{"compound": "FePd8Zn2", "space_group": "Immm", "method": "DFT (r2SCAN)", "plasma frequency [eV]": 3.82, "rms Fermi velocity [×10⁵ m/s]": 4.02, "resistivity times mean free path [×10⁻¹⁶ Ω m²]": 15.9, "lowest plasma frequency [eV]": 3.65, "highest plasma frequency [eV]": 4.07, "resistivity times mean free path along best axis [×10⁻¹⁶ Ω m²]": 14.5}
{"compound": "Na2AmS3", "space_group": "C2/m", "method": "DFT (r2SCAN)", "plasma frequency [eV]": 0.87, "rms Fermi velocity [×10⁵ m/s]": 1.61, "resistivity times mean free path [×10⁻¹⁶ Ω m²]": 112, "lowest plasma frequency [eV]": 0.48, "highest plasma frequency [eV]": 1.05, "resistivity times mean free path along best axis [×10⁻¹⁶ Ω m²]": 77.5}
{"compound": "MnPd5Au2", "space_group": "I4/mmm", "method": "DFT (r2SCAN)", "plasma frequency [eV]": 5.11, "rms Fermi velocity [×10⁵ m/s]": 5.02, "resistivity times mean free path [×10⁻¹⁶ Ω m²]": 11.2, "lowest plasma frequency [eV]": 4.73, "highest plasma frequency [eV]": 5.29, "resistivity times mean free path along best axis [×10⁻¹⁶ Ω m²]": 10.1}
{"compound": "Pt2CuB2", "space_group": "I4/mmm", "method": "DFT (r2SCAN)", "plasma frequency [eV]": 5.60, "rms Fermi velocity [×10⁵ m/s]": 8.72, "resistivity times mean free path [×10⁻¹⁶ Ω m²]": 14.2, "lowest plasma frequency [eV]": 3.35, "highest plasma frequency [eV]": 6.43, "resistivity times mean free path along best axis [×10⁻¹⁶ Ω m²]": 10.8}
{"compound": "Y3Co2B2N3", "space_group": "I4/mmm", "method": "DFT (r2SCAN)", "plasma frequency [eV]": 2.43, "rms Fermi velocity [×10⁵ m/s]": 3.81, "resistivity times mean free path [×10⁻¹⁶ Ω m²]": 33.9, "lowest plasma frequency [eV]": 1.85, "highest plasma frequency [eV]": 2.68, "resistivity times mean free path along best axis [×10⁻¹⁶ Ω m²]": 27.2}
{"compound": "Hf5TiN5", "space_group": "C2/m", "method": "DFT (r2SCAN)", "plasma frequency [eV]": 3.90, "rms Fermi velocity [×10⁵ m/s]": 4.70, "resistivity times mean free path [×10⁻¹⁶ Ω m²]": 16.9, "lowest plasma frequency [eV]": 3.38, "highest plasma frequency [eV]": 4.42, "resistivity times mean free path along best axis [×10⁻¹⁶ Ω m²]": 13.9}
{"compound": "PdPtAgSn", "space_group": "F-43m", "method": "DFT (r2SCAN)", "plasma frequency [eV]": 7.49, "rms Fermi velocity [×10⁵ m/s]": 9.95, "resistivity times mean free path [×10⁻¹⁶ Ω m²]": 8.75}
{"compound": "SrPtZn", "space_group": "P4/nmm", "method": "DFT (r2SCAN)", "plasma frequency [eV]": 3.38, "rms Fermi velocity [×10⁵ m/s]": 6.70, "resistivity times mean free path [×10⁻¹⁶ Ω m²]": 30.4, "lowest plasma frequency [eV]": 1.92, "highest plasma frequency [eV]": 3.91, "resistivity times mean free path along best axis [×10⁻¹⁶ Ω m²]": 23.6}
{"compound": "TaNb2W5", "space_group": "I4/mmm", "method": "DFT (r2SCAN)", "plasma frequency [eV]": 7.12, "rms Fermi velocity [×10⁵ m/s]": 8.56, "resistivity times mean free path [×10⁻¹⁶ Ω m²]": 8.90, "lowest plasma frequency [eV]": 6.55, "highest plasma frequency [eV]": 7.38, "resistivity times mean free path along best axis [×10⁻¹⁶ Ω m²]": 8.34}
{"compound": "CrRh4Ir", "space_group": "Cmmm", "method": "DFT (r2SCAN)", "plasma frequency [eV]": 6.65, "rms Fermi velocity [×10⁵ m/s]": 5.24, "resistivity times mean free path [×10⁻¹⁶ Ω m²]": 6.26, "lowest plasma frequency [eV]": 5.83, "highest plasma frequency [eV]": 7.09, "resistivity times mean free path along best axis [×10⁻¹⁶ Ω m²]": 5.62}
{"compound": "NbVRh", "space_group": "Imma", "method": "DFT (r2SCAN)", "plasma frequency [eV]": 3.15, "rms Fermi velocity [×10⁵ m/s]": 2.50, "resistivity times mean free path [×10⁻¹⁶ Ω m²]": 13.5, "lowest plasma frequency [eV]": 2.56, "highest plasma frequency [eV]": 3.42, "resistivity times mean free path along best axis [×10⁻¹⁶ Ω m²]": 11.2}
{"compound": "Sc6FeAs2", "space_group": "P-62m", "method": "DFT (r2SCAN)", "plasma frequency [eV]": 1.85, "rms Fermi velocity [×10⁵ m/s]": 1.88, "resistivity times mean free path [×10⁻¹⁶ Ω m²]": 28.7, "lowest plasma frequency [eV]": 1.72, "highest plasma frequency [eV]": 2.10, "resistivity times mean free path along best axis [×10⁻¹⁶ Ω m²]": 23.6}
{"compound": "Ba6Sr2RhAu", "space_group": "Fm-3m", "method": "DFT (r2SCAN)", "plasma frequency [eV]": 2.28, "rms Fermi velocity [×10⁵ m/s]": 3.75, "resistivity times mean free path [×10⁻¹⁶ Ω m²]": 36.8}
{"compound": "YPtZn4", "space_group": "Cmcm", "method": "DFT (r2SCAN)", "plasma frequency [eV]": 4.76, "rms Fermi velocity [×10⁵ m/s]": 5.80, "resistivity times mean free path [×10⁻¹⁶ Ω m²]": 13.3, "lowest plasma frequency [eV]": 3.91, "highest plasma frequency [eV]": 5.92, "resistivity times mean free path along best axis [×10⁻¹⁶ Ω m²]": 8.86}
{"compound": "ScNiSn2", "space_group": "Cmcm", "method": "DFT (r2SCAN)", "plasma frequency [eV]": 3.81, "rms Fermi velocity [×10⁵ m/s]": 4.98, "resistivity times mean free path [×10⁻¹⁶ Ω m²]": 17.6, "lowest plasma frequency [eV]": 3.40, "highest plasma frequency [eV]": 4.01, "resistivity times mean free path along best axis [×10⁻¹⁶ Ω m²]": 15.4}
{"compound": "LaRh2SnP", "space_group": "P4/nmm", "method": "DFT (r2SCAN)", "plasma frequency [eV]": 3.69, "rms Fermi velocity [×10⁵ m/s]": 5.22, "resistivity times mean free path [×10⁻¹⁶ Ω m²]": 19.8, "lowest plasma frequency [eV]": 3.23, "highest plasma frequency [eV]": 3.90, "resistivity times mean free path along best axis [×10⁻¹⁶ Ω m²]": 17.0}
{"compound": "Hf5O2N5", "space_group": "C2/m", "method": "DFT (r2SCAN)", "plasma frequency [eV]": 2.99, "rms Fermi velocity [×10⁵ m/s]": 7.20, "resistivity times mean free path [×10⁻¹⁶ Ω m²]": 40.3, "lowest plasma frequency [eV]": 1.48, "highest plasma frequency [eV]": 4.51, "resistivity times mean free path along best axis [×10⁻¹⁶ Ω m²]": 18.2}
{"compound": "YScPt4In2", "space_group": "P-6m2", "method": "DFT (r2SCAN)", "plasma frequency [eV]": 4.56, "rms Fermi velocity [×10⁵ m/s]": 5.23, "resistivity times mean free path [×10⁻¹⁶ Ω m²]": 13.9, "lowest plasma frequency [eV]": 3.93, "highest plasma frequency [eV]": 4.85, "resistivity times mean free path along best axis [×10⁻¹⁶ Ω m²]": 12.4}
{"compound": "CaPd2Sn3", "space_group": "C2/m", "method": "DFT (r2SCAN)", "plasma frequency [eV]": 3.35, "rms Fermi velocity [×10⁵ m/s]": 5.60, "resistivity times mean free path [×10⁻¹⁶ Ω m²]": 25.8, "lowest plasma frequency [eV]": 2.88, "highest plasma frequency [eV]": 4.07, "resistivity times mean free path along best axis [×10⁻¹⁶ Ω m²]": 18.2}
{"compound": "Ca2PdP3", "space_group": "P21/c", "method": "DFT (r2SCAN)", "plasma frequency [eV]": 1.88, "rms Fermi velocity [×10⁵ m/s]": 2.65, "resistivity times mean free path [×10⁻¹⁶ Ω m²]": 40.2, "lowest plasma frequency [eV]": 1.31, "highest plasma frequency [eV]": 2.40, "resistivity times mean free path along best axis [×10⁻¹⁶ Ω m²]": 28.1}
{"compound": "Sr2MgNi4Ge3", "space_group": "P-4m2", "method": "DFT (r2SCAN)", "plasma frequency [eV]": 4.01, "rms Fermi velocity [×10⁵ m/s]": 4.09, "resistivity times mean free path [×10⁻¹⁶ Ω m²]": 13.3, "lowest plasma frequency [eV]": 3.21, "highest plasma frequency [eV]": 4.35, "resistivity times mean free path along best axis [×10⁻¹⁶ Ω m²]": 11.0}
{"compound": "Ni2FeGa", "space_group": "P4/mmm", "method": "DFT (r2SCAN)", "plasma frequency [eV]": 5.29, "rms Fermi velocity [×10⁵ m/s]": 5.74, "resistivity times mean free path [×10⁻¹⁶ Ω m²]": 11.3, "lowest plasma frequency [eV]": 5.25, "highest plasma frequency [eV]": 5.31, "resistivity times mean free path along best axis [×10⁻¹⁶ Ω m²]": 9.43}
{"compound": "Mg4Pt2InSi", "space_group": "P-6m2", "method": "DFT (r2SCAN)", "plasma frequency [eV]": 4.86, "rms Fermi velocity [×10⁵ m/s]": 10.3, "resistivity times mean free path [×10⁻¹⁶ Ω m²]": 22.1, "lowest plasma frequency [eV]": 1.28, "highest plasma frequency [eV]": 5.88, "resistivity times mean free path along best axis [×10⁻¹⁶ Ω m²]": 15.2}
{"compound": "FePd4Ag", "space_group": "Pmmm", "method": "DFT (r2SCAN)", "plasma frequency [eV]": 5.36, "rms Fermi velocity [×10⁵ m/s]": 5.77, "resistivity times mean free path [×10⁻¹⁶ Ω m²]": 11.7, "lowest plasma frequency [eV]": 4.66, "highest plasma frequency [eV]": 6.38, "resistivity times mean free path along best axis [×10⁻¹⁶ Ω m²]": 7.62}